First-principles data

| Formula | Space group | Method | Result |
|---|---|---|---|
| CsRbPb2F6 | Pm, no. 6 | PBEsol | calculated density 5.180 g/cc; average nearest-neighbor distance 2.344 angstrom; lattice parameter a 4.684 angstrom; length of lattice vector b 6.236 angstrom; β angle of the conventional unit cell 93.23 deg; average of the 3 shortest interatomic distances from the Pb site 2.223 angstrom |
| MoRu5 | P-62m, no. 189 | r2SCAN | calculated density 12.04 g/cc; average nearest-neighbor distance 2.657 angstrom; lattice parameter a 4.724 angstrom; lattice constant c 4.291 angstrom; average of the 12 shortest interatomic distances from the Mo site 2.703 angstrom |
| Mg2Ta2Ti | I4/mmm, no. 139 | r2SCAN | calculated density 8.073 g/cc; average nearest-neighbor distance 2.826 angstrom; lattice parameter a 2.826 angstrom; lattice constant c 23.61 angstrom; average of the 12 shortest interatomic distances from the Ta site 2.980 angstrom |
| YPt2Zn3 | Imm2, no. 44 | r2SCAN | calculated density 11.19 g/cc; average nearest-neighbor distance 2.664 angstrom; lattice parameter a 5.060 angstrom; length of lattice vector b 5.513 angstrom; lattice constant c 7.184 angstrom; average distance from the Zn site to the atoms in its nearest-neighbour shell 2.870 angstrom |
| MnZn3Se4 | P-42m, no. 111 | r2SCAN | calculated density 5.038 g/cc; average nearest-neighbor distance 2.469 angstrom; lattice parameter a 5.718 angstrom; lattice constant c 5.715 angstrom; average of the 4 shortest interatomic distances from the Zn site 2.462 angstrom |
| RhPtAs | F-43m, no. 216 | PBEsol | calculated density 12.99 g/cc; average nearest-neighbor distance 2.492 angstrom; lattice parameter a 5.756 angstrom; average of the 4 shortest interatomic distances from the Pt site 2.492 angstrom |
| MgPb4SSe4 | R3m, no. 160 | r2SCAN | calculated density 5.715 g/cc; average nearest-neighbor distance 2.764 angstrom; lattice parameter a 4.227 angstrom; lattice constant c 67.65 angstrom; average of the 4 shortest interatomic distances from the Pb site 2.963 angstrom |
| SrCaCd4O6 | C2, no. 5 | HSE06 | calculated density 6.778 g/cc; average nearest-neighbor distance 2.318 angstrom; lattice parameter a 5.822 angstrom; length of lattice vector b 10.21 angstrom; lattice constant c 5.856 angstrom; β angle of the conventional unit cell 108.7 deg |